DFT results

At the CAM-B3LYP level, tetragonal AgCuHgSnS₄ (space group I-4) shows a calculated energy gap of 3.27 eV.
According to LAK, tetragonal Zr₅Cu₃ (space group P4/mmm) (remark: doubtful: it includes the strain energy of another functional's geometry) has an enthalpy of formation of -0.07 eV per atom.
According to DFT-r2SCAN, double perovskite NaLa₂TaO₆ (sheared by +4.5% between the [010] and [001] axes) (remark: doubtful) has a directional harmonic mean hole mass ⟨1/m_h*⟩⁻¹ of 3.088 m_e.
At the GFN1-xTB (tight binding) level, tetragonal Pb₄SnSeTe₄ (space group I4/mmm) shows a lowest optical phonon frequency at Γ (imaginary shown as negative) of -69.11 1/cm.
According to DFT-PBEsol, tetragonal PbZnSe₂ (space group I-42d) has an enthalpy of formation of -0.44 eV per atom.
According to PET-OMat-S (machine-learned potential), trigonal ordered Sn₁.₂₅Si₀.₇₅Pb (space group P3m1) (at p = 2 GPa) has a cell volume per atom of 32.7 Å3/atom.
According to DFT (LDA), monoclinic CrFeSe₂F₂ (space group Pm) has a D(E) averaged from about 0.2 eV below to about 0.2 eV above E_F of 0.895 states/eV per atom, a spin polarization around the Fermi energy of -51.58 % and a maximum site-projected spin moment of 2.991 μ_B.
According to sX-LDA, rhombohedral Ni₂ZrSnO₆ (space group R3) (FM state) has a conduction-band effective mass of 0.40 m_e.